When PdSrTeO₆ (space group P312, no. 149) is calculated with DFT (r2SCAN) (remark: without LO-TO splitting), the highest phonon wavenumber at q = 0 (without LO–TO splitting) is 677 cm^-1. When n-type conduction in Bi₆SeO₁₂ (space group R3̄, no. 148) is calculated with HSE06 + SOC, the Seebeck coefficient S at T = 900 K and doping concentration 1e+18 cm⁻³ is -692 uV/K, the Seebeck coefficient S at T = 900 K and doping concentration 1e+19 cm⁻³ is -494 uV/K, the Seebeck coefficient S at T = 900 K and doping concentration 1e+20 cm⁻³ is -296 uV/K and the Seebeck coefficient S at T = 900 K and doping concentration 1e+21 cm⁻³ is -101 uV/K. When GdTa7O19 (space group P-6c2) is calculated with r2SCAN and HSE06, the static ε_r is 37.9. We ran r2SCAN + SOC on hole carriers in ordered In₀.₇₅Al₀.₂₅N (space group Cm, no. 8) (remark: The undoped crystal's own electrons and holes change the coefficient by 10 μV/K or more up to 10¹⁹ per cm³ at 900 K, and the second set's often at heavier doping and lower temperature too. Those values, of which some even have their sign reversed, hang on the gap, and on giving electrons and holes the same relaxation time. r2SCAN usually makes a gap too narrow. HSE06 gives these bands a gap of 1.42 eV) and found that its Seebeck coefficient S at T = 300 K and doping concentration 1e+18 cm⁻³ is 518 uV/K, its Seebeck coefficient S at T = 300 K and doping concentration 1e+19 cm⁻³ is 323 uV/K, its Seebeck coefficient S at T = 300 K and doping concentration 1e+20 cm⁻³ is 154 uV/K and its Seebeck coefficient S at T = 300 K and doping concentration 1e+21 cm⁻³ is 91 uV/K. We ran HSE06 + SOC on electrons in Pb3SnTe4 (space group P4/mmm) and found that its Seebeck coefficient S at T = 900 K and doping concentration 1e+18 cm⁻³ is -28 uV/K, its Seebeck coefficient S at T = 900 K and doping concentration 1e+19 cm⁻³ is -82 uV/K and its Seebeck coefficient S at T = 900 K and doping concentration 1e+20 cm⁻³ is -136 uV/K. We ran r2SCAN+rVV10 on TaNiS5 (space group Cmcm) and found that its RMS atomic displacement (S, a axis, 298 K) is 0.085 Å, its b-axis RMS displacement of S at 298 K is 0.098 Å and its root mean square atomic displacement (S, ∥ c, 298 K) is 0.093 Å. When PbFCl-type PrOCl (space group P4/nmm) (at 600 K) is calculated with DFT (r2SCAN), the frequency ω at which the normalized cumulative κ_L reaches 50% is 85 cm^-1 and the frequency ω at which the normalized cumulative κ_L reaches 90% is 408 cm^-1. When Sr3Cr2HfO9 (space group C2) is calculated with r2SCAN+U and HSE06, the frequency of the most intense IR-active phonon is 212 cm^-1, the IR intensity of the most intense mode is 2882 km/mol, the total intensity of the IR-active modes is 24768 km/mol and the largest ω_LO among the polar modes is 850 cm^-1. When half-Heusler PtTmSb is calculated with DFT (r2SCAN), the rms atomic displacement of thulium per Cartesian direction at 298 K is 0.070 Å, the rms atomic displacement of platinum per Cartesian direction at 298 K is 0.077 Å and the rms atomic displacement of antimony per Cartesian direction at 298 K is 0.069 Å. When Sn₂CrBaF₈ (space group P1̄, no. 2) (T = 300 K) is calculated with r2SCAN+U+rVV10, the lattice thermal conductivity is 1.4 W/m·K, the κ_L (isotopically pure) is 1.4 W/m·K, the κ_lat (grain size 100 nm) is 1.2 W/m·K, the lattice thermal diffusivity (D_lat) is 0.56 mm²/s, the heat capacity at constant volume (C_v) is 2.43 MJ/(m³ K) and the anharmonic phonon linewidth as a percentage of phonon frequency (weighted by heat capacity) is 8.0. When CaNiO3 (space group P63mc) is calculated with hybrid DFT (HSE06), the ion-clamped dielectric constant is 5.37, the refractive index is 2.32, the n_max − n_min is 0.753, the normal-incidence reflectance below the band gap is 0.158 and the electronic polarizability α_e is 7.95 Å³ per formula unit. When Ga₂SrBa₂As₄ (space group C2/m, no. 12) (T = 300 K) is calculated with r2SCAN+rVV10, the frequency ω at which the normalized cumulative κ_L reaches 50% is 41 cm^-1 and the frequency ω at which the normalized cumulative κ_L reaches 90% is 96 cm^-1.